Calculated properties

MS1 gives a neutral O vacancy defect (next to 1 Sn) in Ba4SrSn3O12 (barium strontium tin oxide) [Im-3m] (40 atoms per supercell, pure elements as reference) (remark: doubtful: it includes the strain energy of another functional's geometry) a defect formation energy of -0.4 eV.
MACE-MPA-0 (machine-learned potential) predicts that neutral Pd on the Cu site (next to 4 Cu and 8 Pt) in Pt2PdCu3 intermetallic [P4/mmm] (54 atoms per supercell, pure elements as reference) has a defect formation energy of 0.3 eV.